Formula, Case, Functional, Remark, Result
Ta(110) (clean surface), "surface Ta atom (bonded to 14 Ta, and to N of the adsorbate; 2.2 Å below the adsorbate-free surface's top heavy atom) beside reacted NO (split into N (on Ta) and O (on Ta)), at a coverage of 0.81/nm²", RPBE ΔSCF on r²SCAN+rVV10 geometries, other products may be lower, "Ta 4f7/2 binding energy (referenced to the Fermi level, calibrated to one measured line) 21.99 eV; Ta 4f7/2 CLS relative to the substrate component 0.42 eV"
structurally distorted (100)-oriented cubic TaN with a bare surface, "surface Ta atom (bonded to 5 N, and to Sn of the adsorbate; 0.6 Å below the adsorbate-free surface's top heavy atom) beside reacted SnCl4 (split into Cl2Sn (on Ta) and 2 × Cl (on Ta)), at a coverage of 0.65/nm²", PBEsol ΔSCF on r²SCAN+rVV10 geometries, "its lab check passed, but had no case like this; the thin slab distorts; the surface is metastable, as it has a lower form; the slab is probably too thin, so it may be 0.4 eV off; its calibration, in a metal, may not carry over; other products may be lower", "Ta 4f7/2 binding energy (referenced to the Fermi level, calibrated to one measured line) 23.30 eV"
non-crystalline Ta2O5 carrying 4.7 OH per nm² of surface, "Ta atom (in C6H19N3OTa; bonded to 3 N and O, and to 2 O of the surface) of the adsorbed product of the step O-Ta(NMe2)4* + H2O → O-Ta(NMe2)3(OH)* + HNMe2 (earlier: Ta(NMe2)5 binds at O-H and loses NMe2 as HNMe2), at a coverage of 0.79/nm²", r²SCAN ΔSCF on r²SCAN+rVV10 geometries, "its lab check passed, but had no case like this; one small patch, and a learned potential made the glass; the surface is metastable, as it has a lower form; its calibration, in a metal, may not carry over; the product may have lower forms; less sure for a transition metal in a compound", binding energy E_b of the tantalum 4f7/2 level with respect to the vacuum level of the surface without adsorbates (calibrated to one measured line) 29.82 eV